Calculations on an ordered monolayer of the amine C8H19N (R-NH2 → RNH2*, R = octyl) on clean Rh(111) (grafting density 4.6 molecules/nm², 2 per simulation cell) with rev-vdW-DF2 (remark: this kind of calculation missed its lab check; such tilts were far too large) yield an average chain tilt angle with respect to the surface normal of 37.5 deg.
Calculations on an ordered monolayer of the phosphonic acid C12H24F3O3P (R-PO(OH)2 → RPO3H* + ½ H2, R = 12,12,12-trifluorododecyl) on bare (100) surface of TiN (grafting density 3.2 molecules/nm², 2 per simulation cell) with rev-vdW-DF2 (remark: this kind of calculation missed its lab check; such tilts were far too large) yield an average chain tilt angle with respect to the surface normal of 55.5 deg.
With rev-vdW-DF2, we obtain for an ordered monolayer of the amine C10H6F17N (R-NH2 → RNH2*, R = 1H,1H,2H,2H-perfluorodecyl) on bare β-Ga2O3(010) (2.91 molecules per nm², 2 per cell) (remark: this kind of calculation missed its lab check; such tilts were far too large) an average chain tilt angle with respect to the surface normal of 40.5 deg.
Calculations on an ordered monolayer of the alcohol C10H5F17O (R-OH → RO* + H*, R = 1H,1H,2H,2H-perfluorodecyl, H* on a surface anion) on bare anatase TiO2(101) slab (grafting density 2.07 molecules/nm², 2 per simulation cell) with rev-vdW-DF2 (remark: this kind of calculation missed its lab check; such tilts were far too large) yield an average chain tilt angle with respect to the surface normal of 60.5 deg.